Computed values

SCAN gives orthorhombic NiHfSi2 (space group Pmn21) a density of states within about 0.2 eV of the Fermi level of 0.257 states/eV per atom.
DFT-r2SCAN predicts that PbCdSnTe3 (space group Imm2) has a volume of 32 Å³/atom.